First-principles data

The etch step (*Ge)(*Si)Ge(OH)2 + H2O(g) + H2O(g) → (*Ge)Ge(OH)3 + *SiH + H2O(g) (H2O breaking the Ge-Si back bond, with a second H2O as the proton's relay; once the site has reacted with 1 H2O) on hydrogen-passivated Si₀.₅Ge₀.₅(100)-2×1 surface with a single H bonded to every dimer atom (at the Ge initially bonded to O at 1.79 and 1.80 Å, Si at 2.40 Å and Ge at 2.44 Å, breaking its 2.40 Å bond, 1.22 nm² cell) was studied in HSE06-D3(BJ)//r2SCAN+rVV10 (remark: not checked against measurements; one random arrangement of the alloy), where its total adsorption energy of the two co-adsorbed reactants (negative for exothermic adsorption) equals -1.01 eV, its ΔE (separated reactants → separated products) equals 0.14 eV, its E(adsorbed products) − E(separated reactants) equals -0.09 eV and its desorption energy of the gas-phase product equals 0.23 eV. The etch step (*O)Si(OH)3 + H2O(g) + NH3(g) → *OH + NH3(g) + Si(OH)4(g) (H2O breaking the last Si-O back bond, with NH3 as the proton's relay; once the site has reacted with 2 H2O) on OH-functionalized amorphous SiO₂ at 4.1 OH/nm² (initial d(Si-O) = 1.60, 1.61, 1.63, 1.64 Å at the reacting Si, 1.63 Å bond broken, cell area 1.45 nm²) was studied in rev-vdW-DF2//r2SCAN+rVV10 (remark: not checked against measurements; one patch of a glass that a learned potential made; one site of one small amorphous model; the reference surface relaxed to a lower form; the surface is metastable, as it has a lower form), where its total adsorption energy of the two co-adsorbed reactants (negative for exothermic adsorption) equals -1.49 eV, its ΔE (separated reactants → separated products) equals 0.78 eV, its ΔE on going from isolated reactants to isolated products at the preferred site among those tested equals 0.65 eV, its E(adsorbed products) − E(separated reactants) equals -1.17 eV and its energy to remove the two co-adsorbed product molecules to the gas phase equals 1.95 eV.